Calculated properties

| formula | symmetry | system | experiment | functional | remark | result |
|---|---|---|---|---|---|---|
| InSb | Cmcm | biaxial ε$_∥$ = +1.2%, (010) plane | - | AM05 | - | density of states within about 0.4 eV of the Fermi level 0.427 states/eV per atom |
| paramontroseite VO$_2$ | - | biaxial ε$_∥$ = -1%, (001) plane | - | LDA | - | density of states within about 0.4 eV of the Fermi level 0.511 states/eV per atom; spin polarisation near the Fermi level 81.18 %; largest spin moment on one atom 1.110 μB |
| Sc$_3$Ti$_3$Ru$_2$Al$_4$ | I4/mmm | [100]–[001] shear strain: +4.5% | - | r2SCAN+D3(BJ)-ATM | - | density of states within about 0.4 eV of the Fermi level 0.704 states/eV per atom; energy relative to the unstrained cell 9.073 meV/atom; shear stress 3.940 GPa |
| CaRh3GaGe | P-6m2 | - | - | rev-vdW-DF2 | - | density of states within about 0.4 eV of the Fermi level 0.500 states/eV per atom |
| V$_2$Pt$_2$S$_6$TeSe | Cm | - | - | r²SCAN | - | density of states within about 0.4 eV of the Fermi level 0.212 states/eV per atom; spin polarisation near the Fermi level 54.03 %; largest spin moment on one atom 1.218 μB |
| TaNbV$_2$Al$_2$ | Imm2 | - | - | LDA | - | density of states within about 0.4 eV of the Fermi level 0.881 states/eV per atom |
| Ir4CuPd5 | P2/m | - | - | LAK | - | density of states within about 0.4 eV of the Fermi level 1.014 states/eV per atom |
| Ga$_3$AlN$_2$SbP | Cm | - | - | GGA-PBEsol | - | density of states within about 0.4 eV of the Fermi level 0.217 states/eV per atom; highest zone-centre vibration of the computed cell 657.5 cm⁻¹ |
| FeGe | Pm$\bar{3}$m | - | - | r²SCAN | doubtful | density of states within about 0.4 eV of the Fermi level 0.437 states/eV per atom |
| SrZnPd$_4$ | Cmmm | - | - | HSE | - | density of states within about 0.4 eV of the Fermi level 0.301 states/eV per atom; shear modulus (Hill average) 41.54 GPa; Young's modulus (Hill average) 109.5 GPa; highest zone-centre vibration of the computed cell 224.3 cm⁻¹; Poisson's ratio (Hill average) 0.318; longitudinal speed of sound in a polycrystal 4.240 km/s |
| NiSi2 | Pnnm | - | - | GGA-PBEsol | - | density of states within about 0.4 eV of the Fermi level 0.318 states/eV per atom |
| Ge$_5$Sb$_3$ | Pm$\bar{3}$m | - | - | HSEsol | - | density of states within about 0.4 eV of the Fermi level 0.472 states/eV per atom; highest zone-centre vibration of the computed cell 152.9 cm⁻¹ |
| SrSnAs | P21/m | - | - | BLYP | - | density of states within about 0.4 eV of the Fermi level 0.415 states/eV per atom |
| HfTa$_4$NbC$_6$ | P3m1 | - | - | rMS-RPBEl | - | density of states within about 0.4 eV of the Fermi level 0.294 states/eV per atom |
| FeTe | P6$_3$/mmc | - | FeTe (P4/nmm): ordered moment = 2 μB (for Fe, approximate, slightly off-stoichiometric) | r²SCAN | - | density of states within about 0.4 eV of the Fermi level 0.962 states/eV per atom; spin polarisation near the Fermi level -50.34 %; largest spin moment on one atom 2.889 μB |
| CuS | P6$_3$mc | biaxial ε$_∥$ = -1.2%, (0001) plane | - | r²SCAN | - | density of states within about 0.4 eV of the Fermi level 0.751 states/eV per atom; energy relative to the unstrained cell 2.074 meV/atom; mean in-plane stress, positive in tension -1.509 GPa |
| MoPtO$_4$ | I4$_1$md | - | - | TASK | - | density of states within about 0.4 eV of the Fermi level 0.529 states/eV per atom |
| Zr$_3$Zn$_2$In | P4/mmm | - | - | SOGGA | - | density of states within about 0.4 eV of the Fermi level 0.787 states/eV per atom |
| Fe$_4$SiGe$_3$ | Im$\bar{3}$m | - | - | vdW-DF2 | doubtful | density of states within about 0.4 eV of the Fermi level 0.612 states/eV per atom |
| La$_3$AsP | C2/m | - | - | LDA | - | density of states within about 0.4 eV of the Fermi level 0.898 states/eV per atom |
| Pt$_2$SnPb | P$\bar{6}$m2 | - | - | GGA-PBEsol | - | density of states within about 0.4 eV of the Fermi level 0.423 states/eV per atom; highest zone-centre vibration of the computed cell 181.4 cm⁻¹; energy of mixing from PtSn and PtPb in the P63/mmc structure 13.44 meV/atom |
| VPd$_3$ | Fmmm | - | - | optB86b-vdW | - | density of states within about 0.4 eV of the Fermi level 0.935 states/eV per atom; spin polarisation near the Fermi level 22.45 %; largest spin moment on one atom 0.508 μB |
| HfZr$_2$ScGa$_4$Sb$_4$ | Imm2 | - | - | rSCAN | - | density of states within about 0.4 eV of the Fermi level 0.551 states/eV per atom |
| Zr3Ir6FeCo2 | C2/m | - | - | MS-B86bl | not the ground state | density of states within about 0.4 eV of the Fermi level 0.728 states/eV per atom; spin polarisation near the Fermi level -7.01 %; largest spin moment on one atom 2.212 μB |
| Hf$_6$Al$_3$CN$_2$ | C2/m | - | - | r2SCAN+D3(BJ) | - | density of states within about 0.4 eV of the Fermi level 0.286 states/eV per atom |
| Y$_4$In$_3$GaSe$_2$ | Pm | - | - | r²SCAN | - | density of states within about 0.4 eV of the Fermi level 0.223 states/eV per atom; highest zone-centre vibration of the computed cell 228.7 cm⁻¹; energy of mixing from Y2Ga2Se and Y2In2Se in the R-3m structure 9.565 meV/atom |
| V$_{10}$InGa | C2/m | biaxial ε$_∥$ = -2%, (100) plane | - | GGA-PBEsol | - | density of states within about 0.4 eV of the Fermi level 0.927 states/eV per atom; energy relative to the unstrained cell 10.45 meV/atom; mean in-plane stress, positive in tension -6.250 GPa |
| TiSn$_3$Se$_8$ | P2/m | - | - | rVV10 | - | density of states within about 0.4 eV of the Fermi level 0.360 states/eV per atom |
| HfV$_2$Rh$_9$ | P$\bar{3}$m1 | biaxial ε$_∥$ = -0.8%, (0001) plane | - | HSE | - | density of states within about 0.4 eV of the Fermi level 0.420 states/eV per atom; energy relative to the unstrained cell 3.491 meV/atom; mean in-plane stress, positive in tension -5.108 GPa |
| RuIr$_2$Zn$_6$Pd$_3$ | Cmmm | - | - | vdW-DF-C09 | - | density of states within about 0.4 eV of the Fermi level 0.551 states/eV per atom |
| ReMo$_2$S$_4$SeTe | Cm | - | - | vdW-DF | - | density of states within about 0.4 eV of the Fermi level 0.588 states/eV per atom |
| ScCoAl2 | P4/mmm | - | - | MS-B86bl | - | density of states within about 0.4 eV of the Fermi level 0.705 states/eV per atom |